According to r2SCAN, W4O3TeF16 (P1) has a density ρ of 4.67 g/cc, an energy above the lowest-energy combination of other phases of 33 meV/atom and a cohesive energy of 4.96 eV per atom.
According to r2SCAN, LiTa2N3 (Pmmn) has a density ρ of 11.26 g/cc, an energy above the lowest-energy combination of other phases of -3 meV/atom, a cohesive energy of 6.66 eV per atom and an electronic density of states at the Fermi level N(EF) of 0.02 per eV per atom.
According to r2SCAN, HfSn3O8 (Pmma) has a density ρ of 7.51 g/cc, an energy above the lowest-energy combination of other phases of 12 meV/atom and a cohesive energy of 5.58 eV per atom.
According to vdW-DF-cx, SiSe (Cmcm) has a density ρ of 3.67 g/cc and an energy above the lowest-energy combination of other phases of 43 meV/atom.
At the r2SCAN level, MnNi15Cu4 (P-1) shows a density ρ of 9.11 g/cc, an energy above the lowest-energy combination of other phases of 38 meV/atom, a cohesive energy of 4.43 eV per atom and an electronic density of states at the Fermi level N(EF) of 0.89 per eV per atom.
According to r2SCAN, AgAl4 (R-3m) has a density ρ of 4.43 g/cc, an energy above the lowest-energy combination of other phases of 10 meV/atom, a cohesive energy of 3.45 eV per atom and an electronic density of states at the Fermi level N(EF) of 0.29 per eV per atom.
Measurements on TaS2 (trigonal) find a density of 7.16 g/cm³ (powder, x-ray diffraction). According to rev-vdW-DF2, 3R-TaS2 has a density ρ of 7.01 g/cc, an energy above the lowest-energy combination of other phases of -5 meV/atom and an electronic density of states at the Fermi level N(EF) of 0.80 per eV per atom.
According to r2SCAN, Hg3GeP2Se2 (P-4m2) has a density ρ of 7.19 g/cc, an energy above the lowest-energy combination of other phases of 70 meV/atom, a cohesive energy of 2.21 eV per atom and an electronic density of states at the Fermi level N(EF) of 0.11 per eV per atom.
At the r²SCAN+rVV10 level, CsRbKSnBS5 (P-1) shows a density ρ of 3.15 g/cc, an energy above the lowest-energy combination of other phases of 17 meV/atom and a cohesive energy of 3.84 eV per atom.
Experimentally, Ge4As2Te7 (trigonal, R-3m) has a density of 6.3 g/cm³ (X-ray density). At the rev-vdW-DF2 level, Ge4As2Te7 (R3m) shows a density ρ of 6.16 g/cc and an energy above the lowest-energy combination of other phases of 32 meV/atom.
At the r2SCAN level, CaLaCu4 (C2/m) shows a density ρ of 6.29 g/cc, an energy above the lowest-energy combination of other phases of 16 meV/atom, a cohesive energy of 3.74 eV per atom and an electronic density of states at the Fermi level N(EF) of 0.60 per eV per atom.
According to r2SCAN, Hf2Zr3TaC3N3 (P2/m) has a density ρ of 10.23 g/cc, an energy above the lowest-energy combination of other phases of 27 meV/atom, a cohesive energy of 7.71 eV per atom and an electronic density of states at the Fermi level N(EF) of 0.26 per eV per atom.
At the r²SCAN+rVV10 level, Ba4SiTeSe (I2_12_12_1) shows a density ρ of 5.01 g/cc, an energy above the lowest-energy combination of other phases of 36 meV/atom and a cohesive energy of 4.16 eV per atom.
According to r2SCAN, Hf9SbTe17 (P3m1) has a density ρ of 7.48 g/cc, an energy above the lowest-energy combination of other phases of 29 meV/atom, a cohesive energy of 4.58 eV per atom and an electronic density of states at the Fermi level N(EF) of 0.17 per eV per atom.
At the r²SCAN+rVV10 level, AgMg2GaTe4 (I-42m) shows a density ρ of 4.81 g/cc, an energy above the lowest-energy combination of other phases of 15 meV/atom and a cohesive energy of 3.13 eV per atom.
According to r2SCAN, CaHg2O2 (C2/m) has a density ρ of 8.34 g/cc and a cohesive energy of 3.25 eV per atom.